{"formula": "Br₁₀Cs₄Ge₃", "sg": "I4/mmm", "xc": "r2SCAN+rVV10", "minimum Ge–Br interatomic distance [Å]": 2.74, "minimum Cs–Br interatomic distance [Å]": 3.58}